Crystal, Symmetry, Theory, Result
AlAg4La, F-43m, DFT (r2SCAN), E_hull 100 meV/atom; cohesive energy (E_coh) 3.34 eV atom⁻¹; theoretical density 8.05 g/cm3
La6AsTe5, C2/m, r2SCAN+rVV10, number of electrons in occupied 5d states per La atom 2.2; number of electrons in occupied 4f states per La atom 0.2; centroid of the occupied La 4f PDOS (E_F = 0) -2.12 eV; number of electrons in occupied 4s states per As atom 1.5; centroid of the occupied As 4s PDOS (E_F = 0) -10.76 eV; number of electrons in occupied 4p states per As atom 3.7
CsKZrSe3, C2/c, r2SCAN+rVV10, E_form -1.59 eV atom⁻¹
Hf2As2O12S, Cc, DFT (r2SCAN), electron effective mass at 7° from the c axis 1.2 m₀; effective electron mass in the b direction 1.4 m₀; electron eff. mass (7° off the (100) normal) 2.4 m₀